First-principles data

gas-phase ligand exchange Ni(acac)2 + BH3 → NiH(acac) + BH2OC(CH3)(CHC(CH3)(O)), acac: acetylacetonate by ωB97X-D3(BJ) => d(Ni–H) of the new bond in the first product 1.53 angstrom, Mayer bond order of the new Ni-H bond in the first product 0.98, Hirshfeld charge of Ni in the first product 0.32 e, length of the newly formed B–O bond in the second product 1.53 angstrom, Mayer bond order of the second product's new boron–oxygen bond 1.58, net charge on B in the second product from Hirshfeld population analysis 0.06 e
gaseous NiH⁻, triplet, anion of: nickel monohydride by ωB97X-D3(BJ) (remark: a ground state's spin is unsure) => Ni–H distance 1.579 angstrom
gaseous NiH2, name: nickel dihydride by ωB97X-D3(BJ) (remark: a ground state's spin is unsure) => Ni–H distance (center to ligand) 1.539 angstrom, H–Ni–H valence angle 133 deg
gas-phase metathesis [NiCl₂(tmeda)] + AlH(CH₃)₂ → [NiHCl(tmeda)] + Al(CH₃)₂Cl, tmeda: tetramethylethylenediamine by ωB97X-D3(BJ) (remark: a ground state's spin is unsure) => d(Ni–H) of the new bond in the first product 1.56 angstrom, Mayer bond order of the new Ni-H bond in the first product 0.90, Hirshfeld charge of Ni in the first product 0.18 e